DFT results

* PtSSe (Se-Pt-S from the bottom) on GaS bilayer with the GaS layer on AbbA and the PtSSe layer on CaB sites, stacking written from the bottom layer up, anion sites capitalized, lattice mismatch fully accommodated by strain: optB86b-vdW (remark: not checked against measurements; sensitive to the choice of valence shells) energy difference from the AbbA BcA-stacked bilayer -6.60 meV per unit cell, vertical distance between the nearest atomic planes of adjacent layers 3.097 Å